Simulation summary

[LAK on r²SCAN geometries] low-density non-crystalline InGaZnO4 (mass density 4.75 g/cm³), O atom (bonded to 1 In and 2 Zn; 3.98 Å from the defect) at interstitial H (charge +1; as a hydroxyl; nearest metals Zn at 2.6 Å, Zn at 2.6 Å and In at 3.1 Å) (remark: such values missed their lab check; a learned potential made the glass): ¹⁷O QCC (C_Q) = 4.70 MHz